Simulation summary

amorphous InGaZnO4 containing an O_i defect, local structure when q = 0: peroxide unit, one O bound to Ga/In at 1.94/2.21 Å, the other to In/Zn at 2.10/2.17 Å by DD-PBE0 (remark: a learned potential made the glass; not checked against measurements, and a related check on crystals missed; one site in one model) -> transition level below conduction band (0/-2) 1.66 eV, transition level above valence band (0/-2) 1.67 eV